r2SCAN+rVV10 predicts that the band of the bend of OH bonded to Si (mixed with the Si-O stretch of OH bonded to Si; motion of the slab's own bonds; the 3rd highest in wavenumber of 3 such; one mode per cell) at the reacting site after the step Ta-O-H* + HfCl4 → Ta-O-HfCl3* + HCl (earlier: TaCl5 binds at O-H and loses Cl as HCl, then H2O replaces the grafted group's Cl with OH, releasing HCl (four times)) on α-cristobalite SiO2(101) with a single-silanol density of 4.9 nm⁻² (1.6 nm² cell) (remark: such values missed their lab check in r2SCAN+rVV10; the product may have lower forms) has a harmonic wavenumber of 867 cm-1.